Computed values

compound	symmetry	functional	remark	highest-frequency Γ mode without LO–TO splitting [cm⁻¹]
Ti2WGe2Si4	C222	PET-MAD-S 1.6 (machine-learned potential)	without LO-TO splitting	387
EuCuGe3 (europium copper germanide)	I4mm	HSE06	without LO-TO splitting	232
intermetallic LaNi2Ga2	I4/mmm	PBEsol	without LO-TO splitting	250
AgAlSiSe4	I-4	PBEsol	without LO-TO splitting	419
Ca2MgNAs	P4/mmm	LDA	without LO-TO splitting	571
Cu2InCoSe4 (copper indium cobalt selenide)	I-42m	r2SCAN	without LO-TO splitting	259
HfMo2N	P4/nmm	PET-OMat-S (machine-learned potential)	without LO-TO splitting	548
BSi2As	I-42d	PBEsol	without LO-TO splitting	746